gaseous AsOI, name: iodooxoarsenic / B2GP-PLYP-D3(BJ)//ωB97X-D3(BJ) (remark: not checked against measurements; probably a little low, as the bonds to iodine come out too short) / vertical electron affinity 1.57 eV / anion vertical detachment energy 1.98 eV
orthorhombic platinum silicide (PtSi) (Pnma, no. 62), free-standing 0.45 nm diameter [100] nanowire, periodic Pt₃Si₃ cell of 6 atoms, current parallel to the wire, at 300 K / RPBE on rescaled r2SCAN geometries (remark: not checked against measurements; partly reconstructed from the ideal cut; gapped, so only thermal carriers conduct and the value is very unsure) / ballistic conductance 0.0011 G₀ / ballistic conductance per cross-sectional area 0.0005 ×10¹⁵ S/m² / ratio to the bulk's ballistic conductance per area 0.0012 / ratio to the bulk's conductivity (at the same constant relaxation time) 0.0002
hydroxylated monoclinic HfO₂(1̄11) slab carrying 2.3 bridging and 2.3 terminal OH groups per square nanometer, band of the skeletal bend at Mo bonded to five C and O (mixed with the skeletal bend at O bonded to C and Hf; skeletal bend at C bonded to Mo and O; the 3rd highest in wavenumber of 3 such; one mode per cell) at the reacting site after the step Mo(CO)6 → Mo(CO)5* + CO, cell area 1.3 nm² / rev-vdW-DF2 (remark: not checked against measurements; the product may have lower forms) / infrared intensity (per cell, field normal to the surface) 2.3 km/mol
silicon (Si), defect pair of a fluorine interstitial and a substitutional sulfur dopant (Fᵢ–S_Si), defect charge +1, C1 point symmetry / RPBE at r2SCAN's lattice / bond length F-Si (at the defect, 64-site cell, one k-point) 1.641 Å / mean distance from S to 3 Si neighbours (for the defect's S, 64-site cell, one k-point) 2.310 Å
ScSi (Cmcm), (100) surface, axes: 4.0 × 9.9 × 3.7 Å / RPBE//rev-vdW-DF2 (remark: not checked against measurements) / surface energy 1.68 J/m²
single Pt atom on freestanding 1H-MoS₂ monolayer with one S vacancy in the top S layer, adsorbed state for incidence from below / r2SCAN+rVV10 / Bader charge of Pt 0.10 e / Hirshfeld moment of Pt 0.00 μB / net spin moment 0 μB / shortest Pt-S distance 2.26 Å / shortest Pt-Mo distance 2.68 Å
non-crystalline In₂O₃, In atom (bonded to 6 O at 2.11 to 2.52 Å), quenched structure 4, no defects / LAK on r2SCAN geometries (remark: such values missed their lab check, which had only other elements; a learned potential made the glass) / quadrupole coupling C_Q of ¹¹⁵In -184 MHz
outward diffusion of H at the Si-terminated tetragonal MoSi2(112) surface, 1.2 H atoms/nm², from its most stable site up to 2.15 Å deep to that on the surface / r2SCAN+rVV10 on rescaled rev-vdW-DF2 geometries (remark: not checked against measurements) / overall barrier (without zero-point energy) 0.53 eV